Computed values

At the PBE level, an AgNiSn2(10-10) slab (P-3m1, No. 164) (3.6 Å film) shows a nearest-neighbor distance averaged over all atoms of 2.614 Å, a vertical distance between the film's topmost and bottommost nuclei of 1.986 Å and a minimum atomic pair distance r_min of 2.571 Å.
At the r²SCAN level, YLuTaNbO8 (P2, No. 3) shows a mean interatomic distance between lutetium and its 8 nearest neighbouring atoms of 2.339 Å and a mean interatomic distance between yttrium and its 8 nearest neighbouring atoms of 2.359 Å.
According to PBEsol, RhNiAs (P4/nmm) has a near-Fermi-level density of states (DOS, window half-width ≈ 0.4 eV) of 0.251 states/eV per atom.
At the PBE level, LiAlS2 (I-42d) shows an effective mass of electrons of 0.44 m_e.
When MoS2 (P63/mmc) is measured, the electron affinity is 4 eV. According to LDA, an isolated sheet of 3R-moly disulfide (R3m, No. 160) (4 layers) (remark: doubtful) has an electron affinity of 4.43 eV.
According to LDA, Pt4Ag4Mg3Pb (Pmm2, No. 25) has a formation enthalpy of -0.24 eV per atom.
As measured, Al2O3 (R-3c) has a = 4.759, c = 12.91 Å and a density of 4 g/cm³ (corundum, 298 K). At the PBE level, α-aluminum(III) oxide shows a unit-cell parameter a of 4.808 Å, a c-axis length of 13.12 Å, a crystal density of 3.868 g/cm3, a nearest-neighbor distance averaged over all atoms of 1.874 Å and a minimum atomic pair distance r_min of 1.874 Å.
At the rSCAN level, NiAuSn2 (P-3m1, No. 164) shows a near-Fermi-level density of states (DOS, window half-width ≈ 0.2 eV) of 0.444 states/eV per atom and an average band velocity magnitude at E_F of 7.524 10⁵ m/s.
According to LDA, a neutral Ge monovacancy in GeSi7 (R3m, No. 160) (32-atom cell) has an average displacement of first-nearest-neighbor atoms away from the defect site of -0.197 Å and a greatest distance moved by any host atom of 0.279 Å.
According to PBEsol, a neutral Nb monovacancy (3-fold site) in ζ-Nb4C3 (28-atom cell) has a near-Fermi-level density of states (DOS, window half-width ≈ 0.4 eV) of 0.386 states/eV per atom.
According to PBE, a GeSi3(100) slab (C2/m, No. 12) (6.3 Å film, hydrogen-capped) has an ionization potential of 4.87 eV.
According to PBEsol, an Al substitutional on Si (site 1 of 3) in SiO2 (silicon(IV) oxide) (C2, No. 5) (1 in 8) has a total magnetic moment per cell of 1 Bohr magnetons and a max. atomic spin moment m_s of 0.169 Bohr magnetons.
At the PBE level, the (111) surface of NaTl-type LiZn (Fd-3m) (7.1 Å film) shows a surface energy γ of 0.71 J m-2.
At the vdW-DF2 level, a rocksalt lead monotelluride(110) slab (4.6 Å film) (remark: doubtful: it includes the strain energy of another functional's geometry) shows a surface energy γ of 0.19 J m-2.
According to HSE06, the (11-20) surface of Hg2SSe (P3m1) (8.5 Å film) has a computed VBM–CBM gap of 1.67 eV.
According to PET-OMat-S (machine-learned potential), the (001) surface of Ru2GaBi (P21) (15.2 Å film) has a surface energy γ of 0.67 J m-2.